Simulation summary

r2SCAN+rVV10 predicts that CuCdAlS3 in Cm has a bulk modulus B_0 of 79 GPa.
r2SCAN+rVV10 predicts that Ca2MnAs2 in No. 72 has a bulk modulus B_0 of 56 GPa.
r²SCAN gives SrMg2Zn3 in No. 65 a bulk modulus B_0 of 46 GPa.
r²SCAN predicts that gamma-Mg2GeO4 has a bulk modulus B_0 of 177 GPa. Measurements on Mg2GeO4 (Fd-3m) find a bulk modulus of 179 GPa (spinel, single crystal, 298 K, adiabatic).
r2SCAN+rVV10 predicts that Sc2GeTe4 in No. 12 has a bulk modulus B_0 of 40 GPa.
r²SCAN predicts that GaZrSe in No. 129 has a bulk modulus B_0 of 107 GPa.
r²SCAN gives NaNb3O8 in Ibam a bulk modulus B_0 of 188 GPa.
r2SCAN+rVV10 predicts that Cd3BeS4 in Pmn21 has a bulk modulus B_0 of 70 GPa.